## the product complex of the gas-phase protolysis Pt(NH2)3F3 + NH3 → Pt(NH2)4F2 + HF, singlet
r2SCAN-D4//ωB97X-D3(BJ) results
remark: not checked against measurements; spin-contaminated
H_rel (298 K, separated reactants as zero): -52.7 kJ mol⁻¹

## nitrogen vacancy near the Si2N2O/Si(001) interface, 3.3 Å deep in the a-Si2N2O layer measured from interface 1, bonded to 3 Si
r²SCAN results
remark: one site in one model; the same calculation in HSE06 missed its lab check
spacing of the (q/q−1) and (q+1/q) charge transition levels, U_eff = ε(q/q−1) − ε(q+1/q), at q = 0: 0.60 eV

## cyclo-CH2CH2CH2CH2CH2CH2CHCH_ads at the Rh(100) surface
detailed balance with unit sticking on r2SCAN+rVV10//rev-vdW-DF2 results
remark: the same calculation in rev-vdW-DF2 missed its lab check on binding energies
log10 of the thermal desorption rate constant k_des in s⁻¹ at 200 °C: -6.3
log10 of the thermal desorption rate constant k_des in s⁻¹ at 300 °C: -2.1
log10 of the thermal desorption rate constant k_des in s⁻¹ at 400 °C: 0.8

## amorphous In2O3, O atom (neighbours In at 2.14 Å (which has 5 O), In at 2.21 Å (6 O), In at 2.37 Å (6 O), In at 2.46 Å (5 O), In at 2.65 Å (4 O); 2.51 Å from the defect) at an O vacancy holding one H (charge 0; as H on metal; the missing O was bonded to 4 In; nearest metals In at 2.4 Å, In at 2.5 Å, In at 2.5 Å, In at 2.5 Å and In at 2.6 Å)
HSE06 on r2SCAN geometries results
remark: not checked against measurements; a learned potential made the glass; it may ionize in a larger cell; this form is never the stable one in HSE06
one-third of the trace of the ¹⁷O hyperfine tensor: -57.2 MHz
¹⁷O HFC tensor principal value of least magnitude: -39.6 MHz
¹⁷O hyperfine principal value (intermediate in magnitude): -40.2 MHz
oxygen-17 principal hyperfine parameter A of largest magnitude: -91.7 MHz

## w-AlN, Cd on the Al site, charge +1, spin 1, about C1 symmetry, nucleus: Cd with 4 N at 2.08 to 2.23 Å, part of the defect, 2.2 Å from the atom with the most spin
PBEsol on HSE06 geometries results
local spin population from Voronoi analysis: 0.118 electrons

## α-cristobalite SiO2(101) with 4.9 single silanols per nm², Si atom (in a molecule with no bond to the surface; bonded to N and 3 C) of intact adsorbed SiMe3(NH2), coverage 0.61 per nm²
r2SCAN+rVV10 results
bond length d(Si-N): 1.77 Å
d_min(Si–C): 1.86 Å
d_max(Si–C): 1.87 Å
perpendicular height above the outermost heavy atom of the adsorbate-free substrate: 2.5 Å

## antipolar orthorhombic Pbca HfO2 with a lanthanum cation fraction of 12.5% and a compensating oxygen-vacancy concentration of 3.12% of O sites, in-plane lattice fixed to the polar phase's (111) plane at 0% biaxial strain, most stable orientation of this phase, one Hf28La4O62 special quasirandom structure
r2SCAN+rVV10 results
mean q_B(La): 2.15 e
mean q_B(Hf): 2.72 e
mean q_B(O): -1.37 e

## bare Pt(111), reaction SiCl4 → SiCl3* + Cl* (dissociative adsorption), 1.07 nm² cell
transition-state theory on RPBE//r2SCAN+rVV10 results
remark: r2SCAN+rVV10 missed its lab check on barriers; its electronic state is in doubt
log10 of the gas-surface reaction rate in s⁻¹ per free site at a reactant gas pressure of 1 Torr and 300 °C: -9.7
log10 of the gas-surface reaction rate in s⁻¹ per free site at a reactant gas pressure of 1 Torr and 400 °C: -8.0

## β-Si3N4, As on the N site, site N 6h, charge 0, relaxed off-site As
PBEsol (partly with r2SCAN force constants) + T-matrix results
remark: not checked against measurements; this method makes the pure crystal's conductivity far too high
lowest phonon resonance frequency (sharp or broad resonance) in the scattering phase shifts: 3.2 THz

## monoclinic HfO2 (P21/c), S on O's site next to Sc on Hf's site, charge 0, spin 1/2, on the O site with 3 Hf at a mean 2.08 Å, about C1 symmetry, nucleus: O with 3 Hf at 2.08 to 2.15 Å, 2.99 Å from the atom with the most spin
HSE results
remark: this charge is never the stable one
oxygen-17 hyperfine interaction tensor eigenvalue closest to zero: -3.19 MHz
intermediate-magnitude principal value of the ¹⁷O hyperfine tensor: -3.23 MHz
oxygen-17 hyperfine interaction tensor eigenvalue farthest from zero: -15.8 MHz
core spin-polarisation contribution to A_iso(¹⁷O): 3.28 MHz

## the aqueous cleavage of the Si-O bond of Si(CH3)(OH)2-OSiH3 (a cluster model of a low-k organosilicate) by H3PO4, no further explicit waters, etchant at 1 mol/L, direct path with no adduct
ωB97M-V/C-PCM//B3LYP-D4 results
remark: this method missed its lab check
largest free energy barrier at 25 °C measured from the reactants or any preceding minimum: 97.1 kJ mol⁻¹
decadic logarithm of the Eyring–Polanyi rate per bond in s⁻¹ at 25 °C with etchant at 1 mol dm⁻³: -4.2

## adsorbate-free Cu (111) facet, Ta atom (in Cl4Ta; bonded to 4 Cl, and to 4 Cu of the surface) of the adsorbed product of the step TaCl5 → TaCl4* + Cl*, coverage = 1.14/nm2
PBEsol ΔSCF on r2SCAN+rVV10 geometries results
remark: not checked against measurements; the product may have lower forms; less sure for a transition metal in a compound
Ta 4f7/2 BE shift from Ta with 5 bonded Cl neighbors in TaCl5 vapor (WF of the adsorbate-free surface added): -4.21 eV

## fluorinated wurtzite ZnO(10-10) slab, 11.9 F per nm², Cl atom (in AlCl2; bonded to Al; Cl-Al 2.16 Å) of reacted AlCl3 (split into AlCl2 (on F and O) and Cl (on Zn)), coverage = 0.75/nm2
r2SCAN+rVV10 results
remark: the surface is metastable, as it has a lower form; other products may be lower
perpendicular height above the outermost heavy atom of the adsorbate-free substrate: 0.4 Å

## zinc-blende Ge0.5Si0.5, Pb on the Si site, ordered approximant, zero net defect charge
HSE06 (partly with r2SCAN force constants) + T-matrix results
remark: not checked against measurements; the real, disordered material conducts heat much less well
lowest phonon resonance frequency (sharp or broad resonance) in the scattering phase shifts: 1.7 THz

## Si2N2O (Cmc21), Ni on the Si site, charge +1, spin 5/2, about C1 symmetry, nucleus: N with 2 Si at 1.75 Å and 1 Ni at 1.85 Å, 1.85 Å from the atom with the most spin
r2SCAN on HSE06 geometries results
remark: in a test radical the isotropic part was over 25% off the all-electron value
isotropic ¹⁴N hfcc: 13.6 MHz
¹⁴N dipolar HFCC A_dip (A∥ = A_iso + 2A_dip): 4.56 MHz

## gaseous Fe(C17H31Si)2 (C17H31Si has SMILES CC(C)[Si]([C-]1C=CC(C)(C)C=C1)(C(C)C)C(C)C), from the P-1 crystal, 2 f.u. per primitive cell
rev-vdW-DF2 results
permanent dipole moment: 0.37 D
average Fe–C bond length: 2.085 Å

## cuprite (Cu2O), Na on the Cu site adjacent to Zn on the Cu site, charge-state-specific ground-state geometry
DD-r2SCAN results
remark: not checked against measurements
V_rel (q = +1, E_F = VBM): 9.9 Å3
Ω_rel for q = +1 with E_F at the conduction-band minimum: 13.2 Å3
min. slope of formation energy vs. (001) biaxial tensile strain across orientational variants of the defect, q = +1, E_F = VBM: -20 meV/%
largest (most positive) strain derivative of the formation energy among defect orientations, (001) biaxial tension, charge state +1, Fermi level at the valence band maximum: -19 meV/%
lowest slope of formation energy vs. tensile strain among defect orientations, uniaxial stress along [110], charge +1, Fermi level at the valence band maximum: -22 meV/%
maximum strain derivative of the defect formation energy over orientations, uniaxial tension along [110], charge state +1, Fermi level at the VBM: 11 meV/%

## amorphous In-Ga-Zn oxide (In:Ga:Zn = 10:1:1), Zn atom (neighbours O at 2.09, 2.11, 2.13, 2.17 and 2.40 Å; H at 1.78 Å; nearest metal Zn at 2.78 Å; 1.78 Å from the defect) at interstitial H (charge -1; as H on metal; nearest metals Zn at 1.8 Å, In at 1.9 Å, In at 2.9 Å, In at 3.3 Å and In at 3.4 Å)
r²SCAN results
remark: not checked against measurements; a learned potential made the glass; the structure isn't a minimum in HSE06; usually not the lowest form at this charge; without the cell's charged background, about 0.2 eV higher per unit of positive charge; with the core hole its sign may differ
initial-state Zn 1s core-level binding energy shift relative to the Zn average in the defect-free film: -0.09 eV
Zn 1s binding energy shift without final-state effects, relative to the same atom in the absence of the defect: -0.09 eV

## acac release from surface-bound Al(C2H5)2(acac) on Al-terminated Ni2Al3(10-11), with both fragments remaining adsorbed, acac: acetylacetonate
RPBE//rev-vdW-DF2 results
remark: no saddle was found on the path
activation energy along the proposed path, from the adsorbed reactant: 0.89 eV
highest energy on the proposed pathway, relative to the vapor-phase reactant: 0.09 eV

## reaction Sc(Me-amd)Cp2* → ScCp2* + Me-amd* on Al/Sc-terminated Al3Sc(111) precovered with 10.3 Sc per nm², 2.03 nm² cell, Me-amd: N,N'-dimethylacetamidinate
RPBE//rev-vdW-DF2 results
remark: the program warned about an electronic state; an adsorbate's ring lies on the surface, and has nearly left its metal; an adsorbed state may be short-lived; it may split as it lands; the barrier may be far too high, as the path may not begin at the reactant's lowest pose
forward activation barrier from the adsorbed reactant: 1.38 eV

## gaseous CuCp2, name: bis(cyclopentadienyl)copper
G0W0@ωB97X-D3(BJ)//ωB97X-D3(BJ) results
remark: not checked against measurements
E_B of occupied level 1 (numbered from the HOMO, degenerate levels grouped): 7.2 eV
E_B of occupied level 2 (numbered from the HOMO, degenerate levels grouped): 7.4 eV
E_B of occupied level 3 (numbered from the HOMO, degenerate levels grouped): 8.2 eV
E_B of occupied level 4 (numbered from the HOMO, degenerate levels grouped): 8.9 eV
E_B of occupied level 5 (numbered from the HOMO, degenerate levels grouped): 9.6 eV
E_B of occupied level 6 (numbered from the HOMO, degenerate levels grouped): 10.3 eV

## Si (Fd-3m), interstitial Zn at the perfect screw dislocation, Burgers vector 1/2⟨110⟩, line along ⟨110⟩, core structure: glide set, reconstructed with a double period, one defect per 15.4 Å of line
r²SCAN results
nearest-neighbour distance of Zn in the bulk, charge state +1: 2.46 Å
Löwdin atomic charge on Zn in the bulk (q = +1): 1.24 e
Hirshfeld magnetic moment of Zn in the bulk in charge state +1: 0.15 μ_B

## cubic InP (F-43m), N on the P site adjacent to an In-site vacancy, charge -3, C3v symmetry, local vibrational mode: the highest of 2, 2-fold degenerate
PBEsol at r2SCAN's lattice results
ω_harm (64-site cell, 1 k-point): 565 cm⁻¹

## zinc-blende GaAs, Ga on the As site adjacent to Ga on the As site, charge 0, spin 1, about Cs symmetry, nucleus: Ga with 3 As at 2.44 to 2.45 Å and 1 Ga at 2.57 Å, 2.57 Å from the atom with the most spin, mean of 2 alike
DD-PBE0 on HSE06 geometries results
remark: the ground state is unsure
local spin population from Voronoi analysis: 0.196 electrons

## N(Si)2(Ga) dangling-bond defect near the interfaces of Si3N4 with the polar faces of Al0.25Ga0.75N, 1.5 Å into the amorphous Si3N4 from interface 1, the metal face, (0001), of Al0.25Ga0.75N against Si3N4, total charge 0, reaction: N-H + H′2 → N-H′ + HH′
HSE results
remark: one path at one site in one model; not checked against measurements
IS energy vs. isolated neutral passivated site + H2(g): 0.84 eV
transition-state energy relative to the isolated neutral passivated site and gas-phase H2: 2.34 eV
energy of the final configuration relative to an isolated uncharged passivated centre and one H2 molecule in vacuum: 0.84 eV

## amorphous Nb2O5, reaction Nb-O + H2 → Nb-H + H-O of one molecule with one Nb-O bond, lowest found in a search over such bonds
rev-vdW-DF2 on r2SCAN+rVV10 geometries results
remark: the same calculation in r2SCAN+rVV10 missed its lab check on reaction energies; a learned potential made the glass; the search is unsure in glasses with a metal; reducing the cations instead may be far more favourable; the attacked bond doesn't fully break
net reaction energy E_rxn (reference: molecule in vacuum and empty glass matrix, negative values favorable): -0.24 eV

## Zr(NMe2)4 adsorbed on a free monolayer of WS2, coverage 0.72 per nm², intact
RPBE-D3//r2SCAN+rVV10 results
remark: not checked against measurements
adsorbate binding energy E_b (more negative = stronger binding): -0.86 eV

## a single Sn adatom on a free monolayer of MoS2, with one top S in 16 missing, unreacted with the surface
HSE06+D3(BJ)//r2SCAN+rVV10 results
remark: the same calculation in r2SCAN+rVV10 missed its lab check
atomic binding energy to the surface, referenced to the atom in vacuum (positive if bound): 3.99 eV

## Nb (Im-3m), Y solute substituting for Nb at the screw dislocation with Burgers vector 1/2⟨111⟩, b = 1/2⟨111⟩, line direction ⟨111⟩, defect spacing of 8.5 Å along the line
GGA-PBEsol results
d_NN(Y) at the dislocation core: 2.87 Å
q_Löwdin(Y) at the dislocation core: -0.29 e
lowest-energy site to core center distance: 1.3 Å
ΔV/V (Voronoi) of its most favorable site in the clean core: 2.8 %

## amorphous In-Ga-Zn-O (In:Ga:Zn = 1:3:2), Zn atom (bonded to 4 O; 3.50 Å from the defect) (the higher in coupling of 2 such) at an O vacancy with one H 3.8 Å away (charge -1; as H on metal; the missing O was bonded to 3 Ga; the metals nearest to the vacant site are Ga at 1.4 Å, In at 2.1 Å, Zn at 2.4 Å, Ga at 3.3 Å and Ga at 3.4 Å)
LAK on r2SCAN geometries results
remark: such values missed their lab check; a learned potential made the glass; metals trap two of the electrons, and in HSE06 such forms are almost never as stable as charge +1; the sign means little, as η is near 1
⁶⁷Zn quadrupolar coupling constant C_Q: 30.0 MHz

## the aqueous cleavage of the Si-Ge bond of SiF3-Ge(GeH3)3 (a cluster model of SiGe) by water, 3 further explicit waters, in pure water, associative path
PBE0-D3(BJ)/SMD//B3LYP-D4 results
remark: this method missed its lab check
ΔG(separated reactants → reactant complex) at 25 °C: 27.5 kJ mol⁻¹
relative Gibbs energy of TS1 (Si-O bond forming and H transfer, 25 °C, separated reactants taken as zero): 58.7 kJ mol⁻¹
Gibbs energy change from the separated reactants to the first intermediate (adduct) at 25 °C: 14.8 kJ mol⁻¹
free energy of the second transition state (Si–Ge bond breaking) relative to the isolated reactants at 25 °C: 70.5 kJ mol⁻¹
relative Gibbs energy ΔG of INT2 (bond cleaved, incoming group bound to the central atom, 25 °C, separated reactants as zero): 50.4 kJ mol⁻¹
G_rel of the product complex (25 °C, reference: infinitely separated reactants): -50.8 kJ mol⁻¹

## amorphous In-Ga-Zn-O (In:Ga:Zn = 2:3:1), O atom (neighbours Ga at 1.85 Å (which has 4 O), In at 2.09 Å (5 O), In at 2.17 Å (5 O); 2.74 Å from the defect) at an O vacancy with one H 3.4 Å away (charge -1; as H on metal; the missing O was bonded to 2 In, 1 Ga and 1 Zn; the metals nearest to the vacant site are In at 1.5 Å, In at 1.8 Å, In at 2.6 Å, In at 2.8 Å and Ga at 3.4 Å)
LAK on r2SCAN geometries results
remark: such values missed their lab check; a learned potential made the glass; metals trap two of the electrons, and in HSE06 such forms are almost never as stable as charge +1
C_Q(¹⁷O): 5.41 MHz
EFG asymmetry parameter η: 0.28